r2SCAN+rVV10 predicts that triclinic C17H12ClNO2 (space group P-1) has a mean electron effective mass of 7.30 m_e.

DFT (r2SCAN) gives tetragonal ordered Mg0.5Cd0.5S (space group P4/mmm) a mean electron effective mass of 0.24 m_e.

r2SCAN+U gives rhombohedral CrVO3 (chromium vanadium oxide) (space group R-3) a mean electron effective mass of 6.90 m_e.

DFT (r2SCAN) gives triclinic dipotassium tetraborate (space group P-1) a mean electron effective mass of 0.64 m_e.

r2SCAN+rVV10 gives Cs2DyLuS4 (space group P-3m1) a mean electron effective mass of 0.49 m_e.

r2SCAN+rVV10 predicts that hexagonal CsK4AgP2 (cesium potassium silver phosphide) (space group P6_3/mmc) has a mean electron effective mass of 0.27 m_e.

r2SCAN+rVV10 gives tetragonal RaHBr (space group P4/nmm) a mean electron effective mass of 0.50 m_e.

r2SCAN+rVV10 gives SrHTe (space group R3m) a mean electron effective mass of 0.58 m_e.

r2SCAN+U predicts that FrNiPdF5 (space group Imma) has a mean electron effective mass of 3.40 m_e.

DFT (r2SCAN) predicts that tetragonal titanium nitride fluoride (space group P4/nmm) has a mean electron effective mass of 0.39 m_e.

r2SCAN+rVV10 predicts that monoclinic Cs3TbY2S6 (cesium terbium yttrium sulfide) (space group C2/m) has a mean electron effective mass of 0.48 m_e.

DFT (r2SCAN) gives tetragonal MgGa2SiAs4 (space group I-42m) a mean electron effective mass of 0.13 m_e.

DFT (r2SCAN) gives Rb2POF5 (space group I4mm) a mean electron effective mass of 0.57 m_e.

r2SCAN+rVV10 predicts that tetragonal Fr2RbNbTe4 (francium rubidium niobium telluride) (space group I-42m) has a mean electron effective mass of 0.93 m_e.

r2SCAN+rVV10 gives C14H8N6O2 (space group P21/c) a mean electron effective mass of 7.10 m_e.

r2SCAN+U gives tetragonal Cs2TlVOF5 (space group I4mm) a mean electron effective mass of 14.00 m_e.